melt-quenched amorphous InGaZnO₄ (quench rate 3 K/ps), H atom (of a hydroxyl; nearest O at 0.987 and 1.79 Å; its O has Ga at 1.97 Å (which has 5 O), In at 2.14 Å (5 O)) at an O vacancy holding two H (charge +2; as one H on metal and a hydroxyl; the missing O was bonded to 3 In and 1 Zn; nearest metals In at 2.1 Å, In at 2.1 Å, In at 2.6 Å, Zn at 2.7 Å and Ga at 3.2 Å)
functional: LAK on r²SCAN geometries
remark: such values missed their lab check, which had only other elements; a learned potential made the glass
electric quadrupole coupling constant C_Q of the ²H nucleus: 0.225 MHz
EFG tensor asymmetry: 0.06